Computed values

r2SCAN meta-GGA run on Ni₉MnV₂ (P4/mmm, #123) finished: states at the Fermi level = 0.36 per eV per atom
r2SCAN meta-GGA run on W₂CuGdO₈ (P1̄, #2) finished: electron mass (at 9° from the normal to the bc plane) = 2.6 m_e, electron mass (at 5° from [01−1]) = 5.5 m_e, electron mass (at 9° from [011]) = 9.7 m_e
r2SCAN+rVV10 run on C₂₀H₁₃ClO₃ (P1̄, #2) finished: field gradient Vzz (Cl) = 35.5 ×10²¹ V/m², field gradient's asymmetry (Cl) = 0.13, quadrupole coupling size (Cl) = 70.2 MHz, highest NQR line (Cl) = 35.2 MHz
r2SCAN meta-GGA run on Pt₂Rh₅Mo (Pbam, #55) finished: formation energy = -0.17 eV/atom
r2SCAN meta-GGA run on ZnAuCu₁₄ (Amm2, #38) finished: states at the Fermi level = 0.29 per eV per atom
r2SCAN meta-GGA run on CaBa₃Ge₂O₆ (P3̄m1, #164) finished: bulk modulus = 74 GPa
r2SCAN meta-GGA run on Pt₂CoCr (P4/mmm, #123) finished: reflectance (450 nm) = 63 %, reflectance (550 nm) = 64 %, reflectance (633 nm) = 66 %, reflectance (650 nm) = 66 %
r2SCAN meta-GGA run on RhScGe (Pnma, #62) finished: colour CIELAB (L*) = 75, colour CIELAB (a*) = -3, colour CIELAB (b*) = 2, colour CIELAB (C*) = 4
r2SCAN+U+rVV10 run on C₂H₁₄F₄N₂O₂V (P1̄, #2) finished: energy above hull = 61 meV/atom, density = 1.93 g/cm³
r2SCAN+U run on Tb₂CoS₂O₁₄Te₂ (P1̄, #2) finished: elastic constant (C11) = 108 GPa, elastic constant (C12) = 24.6 GPa, elastic constant (C13) = 40.5 GPa, elastic constant (C22) = 107 GPa, elastic constant (C23) = 37.6 GPa, elastic constant (C33) = 80.7 GPa
r2SCAN+rVV10 run on La₈P₃NTe₄ (R3̄m, #166) finished: volume = 29.2 Å³/atom
r2SCAN meta-GGA run on Sn₂Mn₃CuS₈ (R3m, #160) finished: volume = 20.1 Å³/atom
r2SCAN+rVV10 run on Ta₂Te₃ (P2₁/m, #11) finished: resistivity times mean free path along worst axis = 97.0 ×10⁻¹⁶ Ω m²
r2SCAN+rVV10 shifted to the HSE06 gap run on C₁₄H₁₄CuN₈O₁₂ (P1̄, #2) finished: onset of direct absorption at 1 per μm = 3.84 eV, calculated onset above band gap = 0.47 eV, onset of direct absorption at 10 per μm = 4.28 eV, direct absorption at 589 nm = 0.00 per μm, efficiency of an ideal solar cell 0.5 μm thick by direct absorption = 0.3 %
r2SCAN shifted to the HSE06 gap run on Cr₂BiAgO₈ (P3̄m1, #164) finished: refractive index at 589 nm (across c) = 2.40, refractive index at 589 nm (along c) = 2.30
r2SCAN meta-GGA run on Zn₂MoTi₅ (I4/mmm, #139) finished: reflectance (450 nm) = 53 %, reflectance (550 nm) = 52 %, reflectance (633 nm) = 52 %, reflectance (650 nm) = 52 %
r2SCAN meta-GGA run on Sn₄Ir₂Rh (C2/m, #12) finished: mean Bader basin volume (Rh) = 19.7 Å³, mean Bader basin volume (Ir) = 22.4 Å³, mean Bader basin volume (Sn) = 21.0 Å³
r2SCAN+rVV10 run on C₁₆H₂₀N₁₀O₈Zn (P1̄, #2) finished: electrons per atom (filled shells, N 2p) = 3.3, band centre from the valence band top (filled shells, N 2p) = -4.46 eV, electrons per atom (filled shells, H 1s) = 0.6, band centre from the valence band top (filled shells, H 1s) = -5.89 eV
r2SCAN meta-GGA run on CuSm₃GeS₇ (P6₃, #173) (remark: 4f levels left out) finished: energy above hull = 0.0 meV/atom, density = 5.28 g/cm³ [measured: density 5.3768 g/cm³ (hexagonal, calculated from X-ray cell)]
r2SCAN meta-GGA run on AlPt₆Nb (P4/mmm, #123) finished: electrons per atom (filled shells, Nb 4d) = 4.0, band centre from the Fermi level (filled shells, Nb 4d) = -4.30 eV, electrons per atom (filled shells, Pt 5d) = 8.9, band centre from the Fermi level (filled shells, Pt 5d) = -4.06 eV, electrons per atom (filled shells, Al 3p) = 2.1, band centre from the Fermi level (filled shells, Al 3p) = -5.26 eV
r2SCAN meta-GGA run on SnAuCu (I4/mmm, #139) finished: electrons per atom (filled shells, Sn 5p) = 2.8, band centre from the Fermi level (filled shells, Sn 5p) = -3.63 eV
r2SCAN+rVV10 shifted to the HSE06 gap run on PbLiRbSe₂ (C2/m, #12) finished: calculated onset above band gap = 0.16 eV, onset of direct absorption at 10 per μm = 3.14 eV, direct absorption at 589 nm = 0.00 per μm, efficiency of an ideal solar cell 0.5 μm thick by direct absorption = 15.9 %
r2SCAN+rVV10 run on In₂ZnSe₄ (P4̄2m, #111) finished: electron mass (in the ab plane) = 0.15 m_e, electron mass (along c) = 0.18 m_e
r2SCAN+rVV10 shifted to the HSE06 gap run on C₁₁H₆Cl₂FN (P1̄, #2) finished: onset of direct absorption at 1 per μm = 4.46 eV, calculated onset above band gap = 0.25 eV, onset of direct absorption at 10 per μm = 4.54 eV, direct absorption at 589 nm = 0.00 per μm, efficiency of an ideal solar cell 0.5 μm thick by direct absorption = 0.0 %
r2SCAN meta-GGA run on HfTaCAs (P-6m2) finished: states at the Fermi level per eV per atom of its element (Hf 5d) = 0.18, states at the Fermi level per eV per atom of its element (Ta 5d) = 0.34, states at the Fermi level per eV per atom of its element (C 2p) = 0.029, states at the Fermi level per eV per atom of its element (As 4s) = 0.007, states at the Fermi level per eV per atom of its element (As 4p) = 0.037
r2SCAN shifted to the HSE06 gap run on InGd₂SbO₇ (Imma, #74) finished: onset of direct absorption at 1 per μm = 4.71 eV, calculated onset above band gap = 0.76 eV, onset of direct absorption at 10 per μm = 5.40 eV, direct absorption at 589 nm = 0.00 per μm, efficiency of an ideal solar cell 0.5 μm thick by direct absorption = 0.0 %
r2SCAN meta-GGA run on TiZr₂N₃ (I4/mmm, #139) (remark: metallic, and in good metals electrons carry most of the heat) finished: bulk over shear modulus = 1.62, longitudinal sound speed = 8.47 km/s, transverse sound speed = 4.92 km/s, mean sound speed = 5.46 km/s, Debye temperature = 724 K, minimum lattice thermal conductivity = 2.0 W/(m K)
r2SCAN+rVV10 run on Ba4P2Se (I41/amd) finished: calculated least direct gap = 1.02 eV
r2SCAN+rVV10 run on RhCs₂OCl₅ (Cmcm, #63) finished: elastic constant (C44) = 8.2 GPa, elastic constant (C55) = 14.0 GPa, elastic constant (C66) = 11.3 GPa
r2SCAN+rVV10 run on PbGa2Cl6 (C2/c) finished: volume = 28.9 Å³/atom
r2SCAN+U run on CoBiSeO₆ (P3̄1c, #163) finished: calculated least direct gap = 2.24 eV, calculated band gap with spin-orbit coupling = 2.01 eV, calculated least direct gap with spin-orbit coupling = 2.05 eV
r2SCAN meta-GGA run on AgPt₂Mg₃Y₃ (P6̄2m, #189) finished: width of hyperbolic range = 0.00 eV, mean interband ε2 from 800 to 2500 nm = 41